r²SCAN+SOC run on orthorhombic Pd3S (#63), under uniaxial strain of +3% in the [100] direction, other dimensions fixed finished: calculated bandgap = 0.00 eV
HSE06 hybrid DFT run on KAg3CdC6N6 (P312) finished: calculated bandgap = 3.48 eV
r2SCAN meta-GGA run on monoclinic AgCa2SbS4 (#10) finished: calculated bandgap = 1.28 eV
r²SCAN+rVV10 run on Sr3SiH2 (Cmcm) finished: calculated bandgap = 0.59 eV
MVS run on Ir7Sn (Fm-3m), +0.8% uniaxial strain along [110] finished: calculated bandgap = 0.00 eV
rVV10 run on monoclinic C2H6Zn (#14), at a pressure of 1 GPa finished: calculated bandgap = 4.06 eV
HSE06 hybrid DFT run on MgPb3S4 (R-3m) finished: calculated bandgap = 0.81 eV
GGA-PBEsol run on orthorhombic Sn3Fe3V2 (#47) finished: calculated bandgap = 0.00 eV